With HISS, we obtain for near-interfacial oxygen vacancy in the SiO2/GaN(1-100) system (4.5 Å into the amorphous SiO2 from interface 1, at a site bonded to 2 Si) (remark: one site in one model; shallow levels aren't counted) a stable charge with the Fermi level at the VBM of GaN of 2 e and a stable charge with the Fermi level at the CBM of GaN of 0.00 e.